clean Ir(111), Zr atom (bonded to 4 N, and to 2 Ir of the surface) of intact adsorbed Zr(NEtMe)4, adsorbate coverage of 0.63 per nm² by r2SCAN+rVV10 => shortest Zr–N bond length 2.06 Å, maximum Zr–N bond length 2.42 Å, min. Zr-Ir bond length (to surface) 2.87 Å, maximum Zr–Ir bond distance to the substrate 2.98 Å, Δz above the uppermost heavy atom of the adsorbate-free surface 2.6 Å
clean monoclinic HfO2(-111) slab, Zr atom (bonded to 3 N and 5 C, and to 2 O of the surface) of intact adsorbed ZrCp(NMe2)3, adsorbate coverage of 0.76 per nm² by r2SCAN+rVV10 => shortest Zr–N bond length 2.13 Å, maximum Zr–N bond length 2.37 Å, shortest Zr–C bond length 2.55 Å, maximum Zr–C bond length 2.63 Å, min. Zr-O bond length (to surface) 2.20 Å, maximum Zr–O bond distance to the substrate 2.52 Å